crystal  case  functional  remark  total spin-up minus spin-down population of the As atoms [electrons]  total spin-up minus spin-down population of the C atoms [electrons]
cubic diamond (C)  pair made of substitutional As and the C self-interstitial (As_C–C_i), charge 0, spin 1/2, about Cs symmetry  r²SCAN on HSE06 geometries  its atoms moved far from the named sites  0.00  0.99